We ran PET-MAD, harmonic, on a structure that the potential relaxed and DFT didn't on Cu5ScO4 (space group Pmma) and found that its MLIP-predicted lowest ω_opt(Γ) (< 0 if imaginary) is 11 1/cm, its highest Γ-point phonon frequency without LO-TO splitting (machine-learning potential) is 755 1/cm, its lowest vibrational wavenumber among modes that double the unit cell (machine-learned force field, negative when imaginary) is 5 1/cm, its most negative phonon frequency (MLIP, 0 if no imaginary modes) is 0 1/cm, its phonon ω_max (MLIP) is 755 1/cm and its mean phonon frequency ⟨ω⟩ (MLIP) is 295 1/cm.